First-principles data

Calculations on RbKHfO2(O2) (P21/c) with G0W0 from r2SCAN yield a calculated excess of the least direct gap over the band gap by G0W0, before the exciton of 0.03 eV.
With G0W0 from r2SCAN, we obtain for ThTiO4 (I41/a) a calculated excess of the least direct gap over the band gap by G0W0, before the exciton of 0.14 eV.
Calculations on CsNaSbClF6 (Cmc21) with G0W0 from r2SCAN yield a calculated excess of the least direct gap over the band gap by G0W0, before the exciton of 0.00 eV.
Calculations on H4Si2C2OF2 (Imm2) with G0W0 from r2SCAN yield a calculated excess of the least direct gap over the band gap by G0W0, before the exciton of 0.00 eV.
With G0W0 from r2SCAN, we obtain for InAl2N3 (Cmc21) a calculated excess of the least direct gap over the band gap by G0W0, before the exciton of 0.00 eV.
Calculations on T2-MgAl2C2 (P-3m1) with G0W0 from r2SCAN yield a calculated excess of the least direct gap over the band gap by G0W0, before the exciton of 1.34 eV.
Calculations on LiBaAl3N4 (P42/m) with G0W0 from r2SCAN yield a calculated excess of the least direct gap over the band gap by G0W0, before the exciton of 0.15 eV.
With G0W0 from r2SCAN, we obtain for HfV2MoO10 (Pc) a calculated excess of the least direct gap over the band gap by G0W0, before the exciton of 0.12 eV.
Calculations on RbPb2I4Br (I4/mcm) with G0W0 from r2SCAN yield a calculated excess of the least direct gap over the band gap by G0W0, before the exciton of 0.06 eV.
Calculations on AlSbO4 (Pna21) with G0W0 from r2SCAN yield a calculated excess of the least direct gap over the band gap by G0W0, before the exciton of 0.00 eV.
With G0W0 from r2SCAN, we obtain for Mg4CdO5 (C2/m) a calculated excess of the least direct gap over the band gap by G0W0, before the exciton of 0.51 eV.
Calculations on ScIn5GaAl5TeS17 (P1) with G0W0 from r2SCAN yield a calculated excess of the least direct gap over the band gap by G0W0, before the exciton of 0.02 eV.
With G0W0 from r2SCAN, we obtain for chalcopyrite LiGaTe2 (I-42d) a calculated excess of the least direct gap over the band gap by G0W0, before the exciton of 0.09 eV.
Calculations on TiSn3O8 (P2) with G0W0 from r2SCAN yield a calculated excess of the least direct gap over the band gap by G0W0, before the exciton of 0.05 eV.
Calculations on GaO (Pbca) with G0W0 from r2SCAN yield a calculated excess of the least direct gap over the band gap by G0W0, before the exciton of 0.00 eV.
With G0W0 from r2SCAN, we obtain for perovskite CsCdF3 a calculated excess of the least direct gap over the band gap by G0W0, before the exciton of 1.47 eV.